First-principles data

Cl interstitial in amorphous InGaZnO₄ (cooling rate 3 K/ps) (charge -1, as a chloride ion, with Cl bonded to Ga at 2.43 Å, In at 2.60 Å, Zn at 2.71 Å) was studied in r2SCAN meta-GGA (remark: a learned potential made the glass), where its highest harmonic wavenumber of the defect's atoms, with the host held equals 257 cm-1 and its Bader charge of that Cl equals -0.68 e.